Calculated properties

When In₀.₃₇₅Al₀.₆₂₅As₀.₃₇₅P₀.₆₂₅/AlAsP (P content 50%) on In₀.₃₇₅Al₀.₆₂₅As₀.₃₇₅P₀.₆₂₅(110) is calculated with HSE06+SOC, the electron barrier from the first layer into the second layer is -0.185 eV, the hole barrier from the first layer into the second layer is 0.0735 eV, the calculated Eg(first layer) is 2.06 eV and the calculated Eg(second layer) is 1.95 eV.
We ran HSE06+SOC on SiGe (Ge content 31.25%)/SiGe (Ge content 93.75%) on Si(001) and found that its electron barrier from the first layer into the second layer is 0.258 eV, its hole barrier from the first layer into the second layer is -0.655 eV, its calculated Eg(first layer) is 0.896 eV and its calculated Eg(second layer) is 0.498 eV.
We ran HSE06+SOC on GaAs/InAlAs (In content 50%) on In₀.₅Al₀.₅As₀.₃₁₂₅P₀.₆₈₇₅(110) and found that its electron barrier from the first layer into the second layer is 0.312 eV, its hole barrier from the first layer into the second layer is 0.166 eV, its calculated Eg(first layer) is 1.03 eV and its calculated Eg(second layer) is 1.51 eV.
When InP/In0.5Ga0.5As on InP(001) is calculated with HSE06+SOC, the electron barrier from the first layer into the second layer is -0.294 eV, the hole barrier from the first layer into the second layer is -0.438 eV, the calculated Eg(first layer) is 1.38 eV and the calculated Eg(second layer) is 0.652 eV.
When In₀.₅₆₂₅Ga₀.₄₃₇₅As₀.₇₅P₀.₂₅/InAlAs (In content 50%) on InP(001) is calculated with HSE06+SOC, the electron barrier from the first layer into the second layer is 0.419 eV, the hole barrier from the first layer into the second layer is 0.211 eV, the calculated Eg(first layer) is 0.799 eV and the calculated Eg(second layer) is 1.43 eV.
We ran a dielectric-dependent hybrid+SOC on LaInO₃/Ba₀.₅Sr₀.₅TiO₃ on NdScO₃(001) (remark: this method failed a lab check: barrier for electrons) and found that its electron barrier from the first layer into the second layer is -1.55 eV.
When InGaAs (In content 87.5%)/AlGaSb (Al content 31.25%) on InAs(110) is calculated with HSE06+SOC, the electron barrier from the first layer into the second layer is 1.22 eV, the hole barrier from the first layer into the second layer is -0.487 eV, the calculated Eg(first layer) is 0.225 eV and the calculated Eg(second layer) is 0.959 eV.
When GaAs/Al₀.₃₁₂₅Ga₀.₆₈₇₅As₀.₆₈₇₅P₀.₃₁₂₅ on GaAs(001) is calculated with HSE06+SOC, the electron barrier from the first layer into the second layer is 0.295 eV, the hole barrier from the first layer into the second layer is 0.272 eV, the calculated Eg(first layer) is 1.30 eV and the calculated Eg(second layer) is 1.87 eV.
When InAsP (P content 18.75%)/InGaP (In content 93.75%) on InP(001) is calculated with HSE06+SOC, the electron barrier from the first layer into the second layer is 0.382 eV, the hole barrier from the first layer into the second layer is 0.472 eV, the calculated Eg(first layer) is 0.511 eV and the calculated Eg(second layer) is 1.36 eV.
We ran HSE06+SOC on GaAsSb (Sb content 6.25%)/Ge on Ge(110) (remark: this method failed a lab check: barrier for electrons) and found that its electron barrier from the first layer into the second layer is 0.0318 eV.
We ran a dielectric-dependent hybrid+SOC on β-Al₀.₂₅In₀.₂₅Ga₁.₅O₃/β-(In₀.₁₂₅Ga₀.₈₇₅)₂O₃ on β-Ga₂O₃(−201) and found that its electron barrier from the first layer into the second layer is -0.155 eV, its calculated Eg(first layer) is 5.05 eV and its calculated Eg(second layer) is 4.87 eV.
We ran a dielectric-dependent hybrid+SOC on Ba₀.₅Sr₀.₅TiO₃/SrTiO₃ on SrTiO₃(001) (remark: this method failed a lab check: barrier for electrons) and found that its electron barrier from the first layer into the second layer is 0.109 eV.
When Si/SiGe (Ge content 9.375%) on Si(001) is calculated with HSE06+SOC, the electron barrier from the first layer into the second layer is 0.0245 eV, the hole barrier from the first layer into the second layer is -0.101 eV, the calculated Eg(first layer) is 1.12 eV and the calculated Eg(second layer) is 1.05 eV.
When Al0.8125Ga0.1875As/Al0.625Ga0.375As on GaAs(001) is calculated with HSE06+SOC, the electron barrier from the first layer into the second layer is 0.101 eV, the hole barrier from the first layer into the second layer is -0.114 eV, the calculated Eg(first layer) is 1.97 eV and the calculated Eg(second layer) is 1.95 eV.
We ran HSE06+SOC on AlGaAs (Al content 62.5%)/AlGaAs (Al content 18.75%) on GaAs(001) and found that its electron barrier from the first layer into the second layer is -0.166 eV, its hole barrier from the first layer into the second layer is -0.255 eV, its calculated Eg(first layer) is 1.95 eV and its calculated Eg(second layer) is 1.53 eV.
When KTa0.5Nb0.5O3/K0.5Na0.5NbO3 on SrTiO3(001) is calculated with a dielectric-dependent hybrid+SOC (remark: this method failed a lab check: barrier for electrons), the electron barrier from the first layer into the second layer is -0.150 eV.
We ran a dielectric-dependent hybrid+SOC on β-Al₀.₂₅In₀.₂₅Ga₁.₅O₃/β-AlIn₀.₅Ga₀.₅O₃ on β-Ga₂O₃(010) and found that its electron barrier from the first layer into the second layer is 0.0440 eV, its calculated Eg(first layer) is 5.02 eV and its calculated Eg(second layer) is 5.14 eV.
When Al0.3125Ga0.6875As/Al0.25Ga0.75As0.375P0.625 on GaAs(001) is calculated with HSE06+SOC, the electron barrier from the first layer into the second layer is -0.0815 eV, the hole barrier from the first layer into the second layer is 0.140 eV, the calculated Eg(first layer) is 1.72 eV and the calculated Eg(second layer) is 1.78 eV.
When InP/In₀.₉₃₇₅Al₀.₀₆₂₅As₀.₄₃₇₅P₀.₅₆₂₅ on InP(001) is calculated with HSE06+SOC, the electron barrier from the first layer into the second layer is -0.118 eV, the hole barrier from the first layer into the second layer is -0.233 eV, the calculated Eg(first layer) is 1.38 eV and the calculated Eg(second layer) is 1.03 eV.
We ran a dielectric-dependent hybrid+SOC on BaTiO₃/CaSnO₃ on BaTiO₃(001) (remark: this method failed a lab check: barrier for electrons) and found that its electron barrier from the first layer into the second layer is 0.591 eV.
When InGaAs (In content 12.5%)/InAlP (In content 62.5%) on InP(001) is calculated with HSE06+SOC, the electron barrier from the first layer into the second layer is 0.691 eV, the hole barrier from the first layer into the second layer is 0.630 eV, the calculated Eg(first layer) is 0.616 eV and the calculated Eg(second layer) is 1.94 eV.
When MgZnO (Mg content 37.5%)/MgZnO (Mg content 6.25%) on Mg₀.₀₆₂₅Zn₀.₉₃₇₅O(0001) is calculated with HSE06+SOC, the electron barrier from the first layer into the second layer is -0.460 eV, the calculated Eg(first layer) is 3.34 eV and the calculated Eg(second layer) is 2.61 eV.
We ran HSE06+SOC on InP/In₀.₀₆₂₅Al₀.₇₅Ga₀.₁₈₇₅As on InP(110) and found that its electron barrier from the first layer into the second layer is 0.385 eV, its hole barrier from the first layer into the second layer is -0.206 eV, its calculated Eg(first layer) is 1.38 eV and its calculated Eg(second layer) is 1.56 eV.
We ran HSE06+SOC on InP/In0.1875Al0.3125Ga0.5As on InP(110) and found that its electron barrier from the first layer into the second layer is 0.00938 eV, its hole barrier from the first layer into the second layer is -0.365 eV, its calculated Eg(first layer) is 1.38 eV and its calculated Eg(second layer) is 1.03 eV.
We ran HSE06+SOC on HgCdSe (Hg content 31.25%)/Hg₀.₁₈₇₅Zn₀.₈₁₂₅Se₀.₀₆₂₅Te₀.₉₃₇₅ on CdSe₀.₇₅Te₀.₂₅(110) and found that its electron barrier from the first layer into the second layer is 1.08 eV, its hole barrier from the first layer into the second layer is -0.540 eV, its calculated Eg(first layer) is 0.724 eV and its calculated Eg(second layer) is 1.27 eV.
We ran HSE06+SOC on SiGe (Ge content 62.5%)/SiGe (Ge content 87.5%) on Ge(110) and found that its electron barrier from the first layer into the second layer is 0.0189 eV, its hole barrier from the first layer into the second layer is -0.155 eV, its calculated Eg(first layer) is 0.903 eV and its calculated Eg(second layer) is 0.767 eV.
We ran HSE06+SOC on InAlP (In content 87.5%)/InAsP (P content 62.5%) on InP(001) and found that its electron barrier from the first layer into the second layer is -0.342 eV, its hole barrier from the first layer into the second layer is -0.275 eV, its calculated Eg(first layer) is 1.57 eV and its calculated Eg(second layer) is 0.956 eV.
We ran HSE06+SOC on ZnCdSe (Zn content 43.75%)/CdMgSe (Cd content 68.75%) on Zn₀.₆₂₅Cd₀.₃₇₅Se(001) and found that its electron barrier from the first layer into the second layer is 0.0566 eV, its hole barrier from the first layer into the second layer is 0.171 eV, its calculated Eg(first layer) is 1.67 eV and its calculated Eg(second layer) is 1.90 eV.
When β-AlIn0.25Ga0.75O3/β-Ga2O3 on β-AlIn0.25Ga0.75O3(010) is calculated with a dielectric-dependent hybrid+SOC, the electron barrier from the first layer into the second layer is -0.622 eV, the calculated Eg(first layer) is 5.80 eV and the calculated Eg(second layer) is 5.11 eV.
We ran a dielectric-dependent hybrid+SOC on BaSnO3/LaScO3 on BaSn0.5Ge0.5O3(001) (remark: this method failed a lab check: barrier for electrons) and found that its electron barrier from the first layer into the second layer is 3.19 eV.
When AlAs0.125Sb0.875/InAs0.9375Sb0.0625 on InAs(001) is calculated with HSE06+SOC, the electron barrier from the first layer into the second layer is -1.35 eV, the hole barrier from the first layer into the second layer is 0.0657 eV, the calculated Eg(first layer) is 1.50 eV and the calculated Eg(second layer) is 0.212 eV.
We ran HSE06+SOC on InGaP (In content 50%)/In₀.₅Al₀.₅As₀.₁₂₅P₀.₈₇₅ on GaAs(001) and found that its electron barrier from the first layer into the second layer is 0.0500 eV, its hole barrier from the first layer into the second layer is 0.166 eV, its calculated Eg(first layer) is 1.94 eV and its calculated Eg(second layer) is 2.16 eV.